DFT results

formula & case & method & remark & valence band maximum below the vacuum level [eV] \\
\hline
Sn$_2$Ge$_2$SeTe$_3$ & 2D sheet, +0.8% biaxial strain in its plane & HSE03 & doubtful & 4.17 \\